Computed values

HSE06 ΔSCF on r²SCAN+rVV10 geometries gives a surface Zr atom (bonded to 6 O, and to Cl of the adsorbate; 1.3 Å below the adsorbate-free surface's top heavy atom; one of 4 alike) beside reacted PCl3 (split into Cl2P (on O and Zr) and Cl (on Zr)) on bare monoclinic-phase ZrO$_2$ ($\bar{1}$11) substrate (adsorbed at a surface density of 0.75 × 10¹⁴ per cm²) (remark: its lab check passed, but had no case like this; other products may be lower; less sure for a transition metal in a compound) a Zr 3d5/2 relative binding energy (substrate line set to zero) of 0.09 eV.